Calculated properties

With r2SCAN-L, we obtain for a neutral Zn vacancy (next to 8 Au and 4 Zn) in Zn3Au2Nb (space group P4/mmm) (vs. pure elements, 24 atoms/cell) (remark: doubtful: it includes the strain energy of another functional's geometry) a formation energy of 0.3 eV. With r²SCAN, we obtain for a neutral Nb vacancy (site 5 of 5) in InMoNb14 (space group P4/mmm) (vs. pure elements, 32 atoms/cell) a formation energy of 2.8 eV. Calculations on a neutral P antisite on the As site in In4NPAs2 (space group Pmm2) (vs. pure elements, 32 atoms/cell) with MS-PBEl (remark: doubtful: it includes the strain energy of another functional's geometry) yield a formation energy of -0.1 eV. Calculations on a neutral native Ga interstitial in AlGa6As6Sb (space group R3m) (vs. pure elements, 42 atoms/cell) with OFR2 (remark: doubtful: it includes the strain energy of another functional's geometry) yield a formation energy of 2.4 eV. With BEEF-vdW, we obtain for a neutral Mg vacancy (site 2 of 3) in NiCrMg6O8 (space group P4/mmm) (vs. pure elements, 32 atoms/cell) (remark: doubtful: it includes the strain energy of another functional's geometry) a formation energy of 3.0 eV. With N12, we obtain for a neutral native Li interstitial in V2MnBaLi2O8 (space group P-3) (vs. pure elements, 42 atoms/cell) (remark: doubtful: it includes the strain energy of another functional's geometry) a formation energy of 0.2 eV. With r2SCAN+D3(BJ)-ATM, we obtain for a neutral Ge vacancy in In2SnGeP4 (space group Fmm2) (vs. pure elements, 32 atoms/cell) (remark: doubtful) a formation energy of 1.0 eV. With GGA-PBEsol, we obtain for a neutral Pt vacancy (site 1 of 3) in Pt3IrGe4 (space group Pm) (vs. pure elements, 32 atoms/cell) a formation energy of 1.3 eV. Calculations on a neutral Sr vacancy in Sr4TaTi3O12 (space group Im-3m) (40-atom cell, from the pure elements) with r2SCAN+D3(BJ) yield a formation energy of 4.2 eV. With optB86b-vdW, we obtain for a neutral Mg antisite on the Sn site (site 2 of 4) in Sn9La2Mg (space group P4/mmm) (vs. pure elements, 24 atoms/cell) (remark: doubtful: it includes the strain energy of another functional's geometry) a formation energy of 0.3 eV. Calculations on a neutral Ni vacancy in NiFe3Si4 (space group R3) (vs. pure elements, 32 atoms/cell) with MACE-MPA-0 (machine-learned potential) yield a formation energy of 1.4 eV. With GGA-PBEsol, we obtain for a neutral N interstitial in monoclinic V6C5 (space group C2/m) (33-atom cell, V-rich) a formation energy of -0.3 eV.